DFT results

We ran r2SCAN0 on SrCa₅Se₆ (space group P6̄2m, No. 189) (remark: doubtful: it includes the strain energy of another functional's geometry) and found that its excess enthalpy over a mechanical mixture of P63/mmc CaSe and P63/mmc SrSe is 6.685 meV atom⁻¹.